First-principles data

r2SCAN+rVV10 run on Si(100)-(2×1), with one H on each dimer atom, reaction Si-H* + Mo(NtBu)2(NMe2)2 → Si-NMe2* + MoH(NtBu)2(NMe2) (Mo(NtBu)2(NMe2)2 = bis(tert-butylimido)bis(dimethylamido)molybdenum), 2.36 nm² cell finished: final-state (FS) bond length of the new Si–N bond = 1.73 angstrom